crystal & symmetry & method & formation energy [eV per atom] \\
\hline
AgCO3 & R-3c & SevenNet-l3i5 (machine-learned potential) & -0.8 \\